Calculated properties

Crystal & Case & Theory & Rise of the leaving fragment at t = 107.06 fs [angstrom] & Rise of the leaving fragment at t = 143.96 fs [angstrom] & Rise of the leaving fragment at t = 184.58 fs [angstrom] \\
\hline
monoclinic-phase HfO2 (-111), bare prior to replacing O with 2 Cl (0.8 per square nanometre) & recoil ejection of Hf from the surface, kick along the outward normal to the Hf atom, which has 5 Hf-O and 2 Hf-Cl bonds to the surface and lies 1.77 Å below the highest atom, 1.31 nm² cell at 0 K, one trajectory after a recoil of 25.53 eV, the departing fragment being the kicked atoms with any ligands that hung on them, less any that have broken away & r2SCAN molecular dynamics & 3.53 & 4.02 & 4.53 \\